Computed values

## LiBi2NbO6 (space group No. 14)
SevenNet-0 (machine-learned potential) results
remark: without LO-TO splitting
ω_max(Γ): 641 cm-1

## Mg3Cd5S8 (space group No. 160)
DFT-r2SCAN results
ΔHf: -1.11 eV atom⁻¹

## ZnZrPd2 (space group No. 194)
PET-OMAD-S (machine-learned potential) results
ΔHf: -0.67 eV atom⁻¹

## Sn2Se3 (space group No. 148)
MS-B86bl results
remark: doubtful: it includes the strain energy of another functional's geometry
ΔHf: -0.28 eV atom⁻¹

## CsNa2As (space group No. 166)
DFT-r2SCAN results
mean atomic volume: 34.5 Å^3/atom

## Fe2CoPtNi2 (space group No. 99)
DFT-HSE06 results
net spin moment: 1.68 μ_B/atom

## Yb2O2Te (space group P-3m1), at 3 GPa
DFT-HSE06 results
mean atomic volume: 17.3 Å^3/atom

## SnCdZn2O4 (space group P3m1)
DFT-PBEsol results
ΔHf: -1.18 eV atom⁻¹

## La3CdO (space group No. 221)
MACE-MPA-0 (machine-learned potential) results
G_Hill: 28.77 GPa
Young's modulus (Voigt–Reuss–Hill average): 74.47 GPa
elastic stiffness coefficient c11: 98.21 GPa
elastic stiffness coefficient c12: 41.37 GPa
elastic stiffness coefficient c44: 29.01 GPa
Poisson's ratio (Hill): 0.294

## InAlPAs (space group P3m1)
DFT-r2SCAN results
bulk modulus B0: 72 GPa

## CuC2N3 (space group No. 62), under biaxial strain of +1% in the (001) plane
DFT-HSE06 results
remark: doubtful: it relaxed to a cell whose proportions differ from the given one's by over 8%
computed minimum direct band gap: 4.767 eV
energy relative to the unstrained structure: -0.037 meV atom⁻¹
mean in-plane normal stress in the tension-positive convention: -0.015 GPa

## ZrCrNb2C4 (space group No. 12)
PBEsol+DMFT results
highest long-lived on-site d-electron moment in the paramagnetic (PM) phase: 1.507 μB
largest instantaneous d-shell magnetic moment: 2.340 μB